DFT results

We ran AM05+U on MgMnCu4Si2S8 (Pm) (remark: doubtful: it includes the strain energy of another functional's geometry) and found that its energy of mixing from MgCu2SiS4 and MnCu2SiS4 in the Pmn21 structure is 0.003 meV/atom.